1. Mo (space group Im-3m), Y on Mo's site at the 1/2⟨111⟩ 71° mixed dislocation, Burgers vector 1/2⟨111⟩, line along ⟨111⟩, glide plane (110), one defect per 8.1 Å of line: DFT (PBEsol) distance from Y to its nearest atom (at the core) 2.80 Å, Löwdin charge of Y (at the core) -0.33 e, distance of its best site from the core's centre 2.2 Å, excess Voronoi volume of its best site in the clean core 12.4 %